First-principles data

DFT (r2SCAN) run on zinc-blende ZnSe (F-43m), N on Se's site next to a vacancy of Zn, charge -2, C3v symmetry finished: mean distance from N to 3 Zn neighbours (for the defect's N, 64-site cell, one k-point) = 1.958 Å, net spin moment = 1 μB